First-principles data

Calculations on Cs3Tb2Te2BrCl4 in Pmmn with r2SCAN+rVV10 yield a volume of 36.3 Å³ per atom.